Calculated properties

hexagonal Ga1 Hf4 N2 Ni1 [P6̄m2, No. 187] / GGA-PBEsol / heat of formation: -1.2 eV/atom
tetragonal Ge2 Nb1 Ta2 [P4/mbm, No. 127] / LDA (remark: doubtful: it includes the strain energy of another functional's geometry) / heat of formation: -0.4 eV/atom
rhombohedral Bi2 Sb2 Se3 Te3 [R3̄m, No. 166], R3̄m atomic arrangement with 20% mixed pairs / rev-vdW-DF2 / heat of formation: -0.2 eV/atom
rhombohedral As2 Ga2 In5 Sb5 [R3m, No. 160] / GGA-PBEsol / heat of formation: -0.1 eV/atom
trigonal C6 Mo1 Si4 W1 [P3m1, No. 156] / HSE06 (remark: doubtful: it includes the strain energy of another functional's geometry) / heat of formation: 0.1 eV/atom
LiCd2GaSe4 [I-42m] / HSE06 / heat of formation: -0.9 eV/atom
rhombohedral In3 O1 [R3̄c, No. 167] / r²SCAN / heat of formation: -0.5 eV/atom
VO [I-4m2] / GGA-PBEsol / heat of formation: -1.7 eV/atom; vs measured: VO (Fm-3m): formation enthalpy = -440 kJ/mol (298 K)